Computed values

Calculations on the H3PO4-assisted aqueous reaction of H2O with the ring cluster Si(NH2)2NH(SiH2NH)2 (a model of silicon nitride) that breaks the Si–N bond of Si(NH2)2-NH (3 additional explicit H₂O, etchant at 1 mol L⁻¹, associative reaction path) with r²SCAN-D4/SMD//B3LYP-D4 (remark: this method missed its lab check) yield a Gibbs energy of the reactant complex relative to the separated reactants (25 °C) of -21.6 kJ/mol, a Gibbs energy of the first transition state relative to the separated reactants (Si-O forms, 25 °C) of 22.9 kJ/mol, a Gibbs energy of the first intermediate relative to the separated reactants (adduct, 25 °C) of 5.9 kJ/mol, a Gibbs energy of the second intermediate relative to the separated reactants (adduct, 25 °C) of -44.7 kJ/mol, a Gibbs energy of the third transition state relative to the separated reactants (H transfer, 25 °C) of -29.4 kJ/mol and a Gibbs energy of the third intermediate relative to the separated reactants (adduct, 25 °C) of -37.5 kJ/mol. With ωB97M-V/C-PCM//B3LYP-D4, we obtain for the aqueous cleavage of the Si-O bond of Si(OH)2F-OSiH3 (a cluster model of SiO2) by acetic acid (3 further explicit waters, etchant at 1 mol/L, associative path) (remark: this method missed its lab check) a Gibbs energy of the reactant complex relative to the separated reactants (25 °C) of 14.2 kJ/mol, a Gibbs energy of the first intermediate relative to the separated reactants (adduct, 25 °C) of 55.6 kJ/mol, a Gibbs energy of the second intermediate relative to the separated reactants (adduct, 25 °C) of 69.2 kJ/mol, a Gibbs energy of the third transition state relative to the separated reactants (Si-O breaks, 25 °C) of 78.3 kJ/mol and a Gibbs energy of the product complex relative to the separated reactants (25 °C) of 47.8 kJ/mol. Calculations on the aqueous cleavage of the Si-O bond of Si(OH)2F-OSi(OH)3 (a cluster model of SiO2) by water (helped by acetic acid) (3 additional explicit H₂O, etchant at 1 mol L⁻¹, associative reaction path) with ωB97M-V/C-PCM//B3LYP-D4 (remark: this method missed its lab check) yield a Gibbs energy of the reactant complex relative to the separated reactants (25 °C) of 6.0 kJ/mol, a Gibbs energy of the first transition state relative to the separated reactants (Si-O forms, 25 °C) of 37.0 kJ/mol, a Gibbs energy of the first intermediate relative to the separated reactants (adduct, 25 °C) of 35.8 kJ/mol, a Gibbs energy of the second transition state relative to the separated reactants (2 H transfers, 25 °C) of 59.8 kJ/mol, a Gibbs energy of the second intermediate relative to the separated reactants (adduct, 25 °C) of 45.3 kJ/mol and a Gibbs energy of the third transition state relative to the separated reactants (Si-O breaks, 25 °C) of 58.7 kJ/mol. Calculations on the aqueous cleavage of the Si-N bond of Si(NH2)3-NHBH2 (a cluster model of SiBN) by acid hydrolysis with H3O⁺ (3 further explicit waters, etchant at 1 mol/L, associative path) with r²SCAN-D4/SMD//B3LYP-D4 (remark: this method missed its lab check) yield a Gibbs energy of the reactant complex relative to the separated reactants (25 °C) of -21.6 kJ/mol, a Gibbs energy of the first transition state relative to the separated reactants (Si-O forms, 25 °C) of -2.0 kJ/mol, a Gibbs energy of the first intermediate relative to the separated reactants (adduct, 25 °C) of -31.6 kJ/mol, a Gibbs energy of the second transition state relative to the separated reactants (3 H transfers, 25 °C) of -18.5 kJ/mol, a Gibbs energy of the second intermediate relative to the separated reactants (adduct, 25 °C) of -84.9 kJ/mol and a Gibbs energy of the third transition state relative to the separated reactants (Si-O forms and 2 H transfers, 25 °C) of -31.0 kJ/mol. With ωB97M-V/C-PCM//B3LYP-D4, we obtain for the rupture of the Si–N linkage of Si(NH2)2F–NHSiH3 (a molecular model of silicon nitride) on reaction with the F⁻ ion in water (2 additional explicit H₂O, etchant at 1 mol L⁻¹, associative reaction path) (remark: this method missed its lab check) a Gibbs energy of the reactant complex relative to the separated reactants (25 °C) of 28.2 kJ/mol, a Gibbs energy of the first transition state relative to the separated reactants (Si-O forms and H transfer, 25 °C) of 62.6 kJ/mol, a Gibbs energy of the first intermediate relative to the separated reactants (adduct, 25 °C) of 30.8 kJ/mol, a Gibbs energy of the second transition state relative to the separated reactants (2 H transfers, 25 °C) of 44.3 kJ/mol, a Gibbs energy of the second intermediate relative to the separated reactants (adduct, 25 °C) of -7.4 kJ/mol and a Gibbs energy of the third transition state relative to the separated reactants (Si-F forms, 25 °C) of 56.5 kJ/mol. With r²SCAN-D4/SMD//B3LYP-D4, we obtain for Si-N bond breaking by acid hydrolysis (H3O⁺ in water, Si3N4 cluster model Si(NH2)3-NHSiF3) (3 additional explicit H₂O, etchant at 1 mol L⁻¹, associative reaction path) (remark: this method missed its lab check) a Gibbs energy of the reactant complex relative to the separated reactants (25 °C) of -18.2 kJ/mol, a Gibbs energy of the first intermediate relative to the separated reactants (adduct, 25 °C) of -27.6 kJ/mol, a Gibbs energy of the second transition state relative to the separated reactants (3 H transfers, 25 °C) of -21.3 kJ/mol, a Gibbs energy of the second intermediate relative to the separated reactants (adduct, 25 °C) of -73.3 kJ/mol, a Gibbs energy of the third transition state relative to the separated reactants (Si-O forms, 25 °C) of -23.3 kJ/mol and a Gibbs energy of the third intermediate relative to the separated reactants (adduct, 25 °C) of -39.3 kJ/mol. Calculations on aqueous-phase Si–O bond scission by F⁻ in the Si(OH)3-OGe(OH)3 model cluster for the oxide of SiGe (3 additional explicit H₂O, etchant at 1 mol L⁻¹, associative reaction path) with ωB97M-V/C-PCM//B3LYP-D4 (remark: this method missed its lab check) yield a Gibbs energy of the reactant complex relative to the separated reactants (25 °C) of -6.6 kJ/mol, a Gibbs energy of the first transition state relative to the separated reactants (Si-F forms, 25 °C) of 23.3 kJ/mol, a Gibbs energy of the intermediate relative to the separated reactants (adduct, 25 °C) of -0.3 kJ/mol, a Gibbs energy of the second transition state relative to the separated reactants (Si-O breaks, 25 °C) of 41.9 kJ/mol and a Gibbs energy of the product complex relative to the separated reactants (25 °C) of 17.3 kJ/mol. With DLPNO-CCSD(T)/CBS//B3LYP-D4 plus ωB97M-V/SMD solvation, we obtain for Si-C bond breaking in the Si(OH)3-CH2SiH3 model cluster for SiC or SiCO (etch species: HF2⁻, solvent: water) (2 additional explicit H₂O, etchant at 1 mol L⁻¹, associative reaction path) (remark: this method missed its lab check) a Gibbs energy of the reactant complex relative to the separated reactants (25 °C) of 8.4 kJ/mol, a Gibbs energy of the first transition state relative to the separated reactants (Si-F forms, 25 °C) of 56.6 kJ/mol, a Gibbs energy of the intermediate relative to the separated reactants (adduct, 25 °C) of 33.9 kJ/mol, a Gibbs energy of the second transition state relative to the separated reactants (Si-C breaks and H transfer, 25 °C) of 146.2 kJ/mol and a Gibbs energy of the product complex relative to the separated reactants (25 °C) of -85.2 kJ/mol. Calculations on the aqueous cleavage of the Ge-H bond of GeH(GeH3)2-H (a cluster model of germanium) by F⁻ (6 further explicit waters, etchant at 1 mol/L, direct path with no adduct) with LC-ωPBE-D3(BJ)/SMD//B3LYP-D4 (remark: this method missed its lab check) yield a Gibbs energy of the reactant complex relative to the separated reactants (25 °C) of 18.4 kJ/mol, a Gibbs energy of the transition state relative to the separated reactants (Ge-F forms, Ge-H breaks and H transfer, 25 °C) of 163.5 kJ/mol and a Gibbs energy of the product complex relative to the separated reactants (25 °C) of 48.9 kJ/mol. Calculations on the oxidation of the Ga–P bond in GaP (modeled as the cluster Ga(OH)2(H2O)-PH2) by H2O2 together with H3O⁺ in water (3 extra explicit H2O, preassociated etchant at 1 mol/L, multistep oxidation) with r²SCAN-D4/SMD//B3LYP-D4 (remark: this method missed its lab check; includes the metal's uptake of water; the metal may hold too few waters) yield a Gibbs energy of the reactant complex relative to the separated reactants (25 °C) of -41.2 kJ/mol, a Gibbs energy of the first transition state relative to the separated reactants (P-O forms, O-O breaks and 2 H transfers, 25 °C) of 12.8 kJ/mol, a Gibbs energy of the first intermediate relative to the separated reactants (with the bond whole and no new group other than water on the metal after the oxidant has split, 25 °C) of -364.4 kJ/mol, a Gibbs energy of the second transition state relative to the separated reactants (H transfer, 25 °C) of -365.7 kJ/mol, a Gibbs energy of the second intermediate relative to the separated reactants (with the bond whole and no new group other than water on the metal after the oxidant has split, 25 °C) of -371.7 kJ/mol and a Gibbs energy of the third transition state relative to the separated reactants (Ga-O forms, 25 °C) of -354.6 kJ/mol. Calculations on neutral Ge–Si bond hydrolysis in GeH2(OH)–SiH3 (SiGe cluster model) in water (model with 3 extra explicit waters, reacting directly in pure water without forming an adduct) with ωB97M-V/C-PCM//B3LYP-D4 (remark: this method missed its lab check) yield a Gibbs energy of the reactant complex relative to the separated reactants (25 °C) of 13.5 kJ/mol, a Gibbs energy of the first transition state relative to the separated reactants (Ge-O forms, Ge-Si breaks and H transfer, 25 °C) of 177.4 kJ/mol, a Gibbs energy of the intermediate relative to the separated reactants (with the bond broken and a new group on the center, 25 °C) of 162.9 kJ/mol and a Gibbs energy of the product complex relative to the separated reactants (25 °C) of -2.8 kJ/mol. Calculations on Si-H oxidation of SiH3-H by H2O2(aq) (oxidation in a single elementary step, 1 molar etchant, 3 more waters included explicitly) with DLPNO-CCSD(T)/CBS//B3LYP-D4 plus ωB97M-V/SMD solvation (remark: this method missed its lab check) yield a Gibbs energy of the reactant complex relative to the separated reactants (25 °C) of 26.0 kJ/mol, a Gibbs energy of the transition state relative to the separated reactants (Si-O forms, H-O forms, Si-H breaks and O-O breaks, 25 °C) of 144.5 kJ/mol and a Gibbs energy of the product complex relative to the separated reactants (25 °C) of -410.5 kJ/mol. Calculations on aqueous-phase hydrolysis by H2O of the Si–O bond of the SiO_xN_y model cluster Si(NH2)(OH)2-OSiH3 (neat H₂O, associative path, 3 added explicit H₂O) with PBE0-D3(BJ)/SMD//B3LYP-D4 (remark: this method missed its lab check) yield a Gibbs energy of the reactant complex relative to the separated reactants (25 °C) of 3.1 kJ/mol, a Gibbs energy of the first transition state relative to the separated reactants (Si-O forms and 2 H transfers, 25 °C) of 48.5 kJ/mol, a Gibbs energy of the intermediate relative to the separated reactants (adduct, 25 °C) of -10.3 kJ/mol, a Gibbs energy of the second transition state relative to the separated reactants (Si-O breaks, 25 °C) of 55.3 kJ/mol and a Gibbs energy of the product complex relative to the separated reactants (25 °C) of 9.0 kJ/mol. With r²SCAN-D4/SMD//B3LYP-D4, we obtain for neutral Ge–O bond hydrolysis in Ge(OGeH3)(OH)2–OGeH3 (GeO2 cluster model) in water (neat H₂O, associative path, 3 added explicit H₂O) (remark: this method missed its lab check) a Gibbs energy of the reactant complex relative to the separated reactants (25 °C) of 7.6 kJ/mol, a Gibbs energy of the first intermediate relative to the separated reactants (adduct, 25 °C) of 26.0 kJ/mol, a Gibbs energy of the second intermediate relative to the separated reactants (adduct, 25 °C) of 47.1 kJ/mol, a Gibbs energy of the third intermediate relative to the separated reactants (adduct, 25 °C) of 28.1 kJ/mol, a Gibbs energy of the fourth transition state relative to the separated reactants (Ge-O breaks, 25 °C) of 33.4 kJ/mol and a Gibbs energy of the product complex relative to the separated reactants (25 °C) of 11.6 kJ/mol. With r²SCAN-D4/SMD//B3LYP-D4, we obtain for the aqueous cleavage of the Si-Ge bond of Si(OH)3-GeH3 (a cluster model of SiGe) by F⁻ (3 further explicit waters, etchant at 1 mol/L, associative path) (remark: this method missed its lab check) a Gibbs energy of the reactant complex relative to the separated reactants (25 °C) of 6.0 kJ/mol, a Gibbs energy of the first transition state relative to the separated reactants (Si-F forms, 25 °C) of 30.6 kJ/mol, a Gibbs energy of the first intermediate relative to the separated reactants (adduct, 25 °C) of 25.9 kJ/mol, a Gibbs energy of the second transition state relative to the separated reactants (Si-Ge breaks, 25 °C) of 27.3 kJ/mol, a Gibbs energy of the second intermediate relative to the separated reactants (with the bond broken and a new group on the center, 25 °C) of -7.7 kJ/mol and a Gibbs energy of the third transition state relative to the separated reactants (H transfer, 25 °C) of -2.9 kJ/mol. With LC-ωPBE-D3(BJ)/SMD//B3LYP-D4, we obtain for Ta–O bond scission in TaO(OH)2-OTaO(OH)2, a molecular model of Ta2O5, via acidic hydrolysis with H3O⁺ in water (microsolvated by 4 additional H2O, c(etchant) = 1 mol/L, bond hydrolysis) (remark: this method missed its lab check; includes the metal's uptake of water; the metal may hold too few waters; forms with a further bridge, which can be much lower, were left out) a Gibbs energy of the reactant complex relative to the separated reactants (25 °C) of -86.7 kJ/mol, a Gibbs energy of the transition state relative to the separated reactants (Ta-O breaks, 25 °C) of -16.3 kJ/mol and a Gibbs energy of the product complex relative to the separated reactants (25 °C) of -38.0 kJ/mol. Calculations on the reaction Ge(OH)3-GeH3 + OH⁻ (Ge-Ge cleavage, aqueous, Ge cluster model) (3 additional explicit H₂O, etchant at 1 mol L⁻¹, associative reaction path) with LC-ωPBE-D3(BJ)/SMD//B3LYP-D4 (remark: this method missed its lab check) yield a Gibbs energy of the reactant complex relative to the separated reactants (25 °C) of 13.7 kJ/mol, a Gibbs energy of the first transition state relative to the separated reactants (Ge-O forms, 25 °C) of 40.5 kJ/mol, a Gibbs energy of the first intermediate relative to the separated reactants (adduct, 25 °C) of 16.6 kJ/mol, a Gibbs energy of the second transition state relative to the separated reactants (Ge-Ge breaks, 25 °C) of 83.4 kJ/mol, a Gibbs energy of the second intermediate relative to the separated reactants (with the bond broken and a new group on the center, 25 °C) of 75.9 kJ/mol and a Gibbs energy of the third transition state relative to the separated reactants (H transfer, 25 °C) of 88.3 kJ/mol. Calculations on the breaking of the Ge-Si bond in a cluster model of SiGe, Ge(GeH3)2(OH)-SiH3, on reaction with HF2⁻ in the aqueous phase (explicit solvation by 3 extra waters, 1 molar etchant, direct channel, not via an adduct) with ωB97M-V/SMD//B3LYP-D4 (remark: this method missed its lab check) yield a Gibbs energy of the reactant complex relative to the separated reactants (25 °C) of 20.7 kJ/mol, a Gibbs energy of the first transition state relative to the separated reactants (Ge-F forms and Ge-Si breaks, 25 °C) of 145.3 kJ/mol, a Gibbs energy of the intermediate relative to the separated reactants (with the bond broken and a new group on the center, 25 °C) of 135.7 kJ/mol, a Gibbs energy of the second transition state relative to the separated reactants (H transfer, 25 °C) of 141.9 kJ/mol and a Gibbs energy of the product complex relative to the separated reactants (25 °C) of -4.0 kJ/mol. Calculations on Si-Si bond oxidation in an aqueous medium with HO2⁻ as the oxidant (silicon represented by a SiH2(SiH3)-SiH3 cluster) (multistep oxidation in 1 M etchant with 3 extra explicit solvent waters) with DLPNO-CCSD(T)/CBS//B3LYP-D4 plus ωB97M-V/SMD solvation (remark: this method missed its lab check) yield a Gibbs energy of the reactant complex relative to the separated reactants (25 °C) of 30.3 kJ/mol, a Gibbs energy of the first transition state relative to the separated reactants (Si-O forms, 25 °C) of 32.4 kJ/mol, a Gibbs energy of the intermediate relative to the separated reactants (with the bond whole, 25 °C) of 22.7 kJ/mol, a Gibbs energy of the second transition state relative to the separated reactants (Si-O forms, Si-Si breaks and O-O breaks, 25 °C) of 41.6 kJ/mol and a Gibbs energy of the product complex relative to the separated reactants (25 °C) of -500.1 kJ/mol. With r²SCAN-D4/SMD//B3LYP-D4, we obtain for Ge–Si bond oxidation in GeH(SiH3)F-SiH3 (SiGe model cluster) by aqueous HO2⁻ (multistep oxidation in 1 M etchant with 3 extra explicit solvent waters) (remark: this method missed its lab check) a Gibbs energy of the reactant complex relative to the separated reactants (25 °C) of 13.4 kJ/mol, a Gibbs energy of the first intermediate relative to the separated reactants (adduct, 25 °C) of 14.6 kJ/mol, a Gibbs energy of the second intermediate relative to the separated reactants (with the bond whole, 25 °C) of -1.5 kJ/mol, a Gibbs energy of the third transition state relative to the separated reactants (Ge-O forms, Ge-Si breaks, O-O breaks and H transfer, 25 °C) of -5.5 kJ/mol and a Gibbs energy of the product complex relative to the separated reactants (25 °C) of -456.3 kJ/mol. Calculations on the Si-N cleavage reaction in silicon nitride wet etching by aqueous OH⁻ (model cluster Si(NH2)F2-NHSiH3) (3 additional explicit H₂O, etchant at 1 mol L⁻¹, associative reaction path) with ωB97M-V/SMD//B3LYP-D4 (remark: this method missed its lab check) yield a Gibbs energy of the reactant complex relative to the separated reactants (25 °C) of 28.6 kJ/mol, a Gibbs energy of the first transition state relative to the separated reactants (Si-O forms and H transfer, 25 °C) of 44.3 kJ/mol, a Gibbs energy of the first intermediate relative to the separated reactants (adduct, 25 °C) of -44.6 kJ/mol, a Gibbs energy of the second transition state relative to the separated reactants (H transfer, 25 °C) of 7.6 kJ/mol, a Gibbs energy of the second intermediate relative to the separated reactants (adduct, 25 °C) of 5.8 kJ/mol and a Gibbs energy of the third transition state relative to the separated reactants (Si-N breaks and H transfer, 25 °C) of 6.5 kJ/mol. Calculations on the aqueous cleavage of the Ge-Ge bond of Ge(GeH3)(OH)2-GeH3 (a cluster model of germanium) by HF (3 further explicit waters, etchant at 1 mol/L, associative path) with ωB97M-V/C-PCM//B3LYP-D4 (remark: this method missed its lab check) yield a Gibbs energy of the reactant complex relative to the separated reactants (25 °C) of 11.1 kJ/mol, a Gibbs energy of the first intermediate relative to the separated reactants (adduct, 25 °C) of 57.4 kJ/mol, a Gibbs energy of the second transition state relative to the separated reactants (Ge-Ge breaks, 25 °C) of 132.9 kJ/mol, a Gibbs energy of the second intermediate relative to the separated reactants (with the bond broken and a new group on the center, 25 °C) of 132.0 kJ/mol, a Gibbs energy of the third transition state relative to the separated reactants (2 H transfers, 25 °C) of 131.9 kJ/mol and a Gibbs energy of the product complex relative to the separated reactants (25 °C) of -7.6 kJ/mol. With PBE0-D3(BJ)/SMD//B3LYP-D4, we obtain for aqueous Ga-O scission with HF as the etching species (Ga(OH)F(H2O)-OGa(OH)2(H2O) cluster for Ga2O3) (1 M etchant, 3 more waters treated explicitly, bond from the metal to the incoming group forms first) (remark: this method missed its lab check; includes the metal's uptake of water; the metal may hold too few waters; forms with a further bridge, which can be much lower, were left out) a Gibbs energy of the reactant complex relative to the separated reactants (25 °C) of -8.2 kJ/mol, a Gibbs energy of the first transition state relative to the separated reactants (Ga-F forms and 2 H transfers, 25 °C) of 13.5 kJ/mol, a Gibbs energy of the intermediate relative to the separated reactants (with the bond whole and a new group other than water on the metal, 25 °C) of -28.4 kJ/mol, a Gibbs energy of the second transition state relative to the separated reactants (Ga-O breaks, 25 °C) of 4.8 kJ/mol and a Gibbs energy of the product complex relative to the separated reactants (25 °C) of -21.7 kJ/mol. Calculations on the oxidation of the Ge–H bond in the Ge cluster model Ge(GeH3)2(OH)-H by H2O2 in aqueous solution (oxidation in a single elementary step, 1 molar etchant, 3 more waters included explicitly) with ωB97M-V/SMD//B3LYP-D4 (remark: this method missed its lab check) yield a Gibbs energy of the reactant complex relative to the separated reactants (25 °C) of 20.1 kJ/mol and a Gibbs energy of the product complex relative to the separated reactants (25 °C) of -366.8 kJ/mol.